a free-standing (101) film of 8 cation layers cut from polar orthorhombic (Pca21) HfO2, polar axis c, with 2 × (F⁻ added on the positive face and O replaced by F on the negative face) per 36 Å² cell by r²SCAN+rVV10 (remark: not checked against measurements; it may have no barrier to the lower form; only metastable; the k-mesh can miss a band edge) => ionisation energy (polarization's positive face) 7.07 eV, ionisation energy (polarization's negative face) 6.61 eV, electron affinity (polarization's positive face) 3.40 eV, electron affinity (polarization's negative face) 2.93 eV, theoretical band gap (counting any surface states) 3.68 eV